Computed values

Crystal & Symmetry & Case & Theory & Remark & E$_{f}$(q = +1, E$_{F}$ = E$_{VBM}$) [eV] \\
\hline
PbCl2-type calcium difluoride & - & interstitial Cu (Cu$_\text{i}$), defect formation energy minimized over growth conditions & r²SCAN with HSE06 band edges & further charges may be stable & -1.02 \\
Bi$_{2}$WO$_{4}$(TeO$_{3}$)$_{2}$ & C2/c & substitutional Sn impurity at the Bi site (SnBi), defect formation energy minimized over growth conditions & r²SCAN+rVV10 with HSE06 band edges & - & -0.38 \\